According to transition-state theory on rev-vdW-DF2//r²SCAN+rVV10, HfCl4 adsorbed on a full inhibitor layer of butyltrihydroxysilane (bound by Si(nBu)(OH)3 + OH* → SiC4H11O3* + H2O; 4.2 per nm²), less one molecule per cell, on amorphous HfO2 with 6.7 OH per nm² (1.19 nm² cell, gas at 10 Pa) (remark: not checked against measurements; one patch of a glass that a learned potential made; the reference layer relaxed to a lower form; with estimated vibrations) has a log10 of the equilibrium site occupancy (fraction of sites) by the intact molecule at 250 °C, neglecting reactions of -0.3.